First-principles data

TlNO2 (thallium nitrite) (P3_121) | vdW-DF | mean electron mass: 1.31 m_e